DFT results

- InGaZnO4 in a low-density amorphous state at 4.75 g/cm³, O atom (bonded to 2 Ga and 1 Zn; 2.89 Å from the defect) at an O vacancy holding one H (charge +1; as H on metal; the missing O was bonded to 1 In, 2 Ga and 1 Zn; nearest metals Ga at 1.9 Å, Ga at 2.2 Å, In at 2.3 Å, Zn at 2.5 Å and Ga at 3.0 Å): LAK on r2SCAN geometries (remark: such values missed their lab check; a learned potential made the glass) ¹⁷O quadrupole coupling C_Q (eQV_zz/h) 4.63 MHz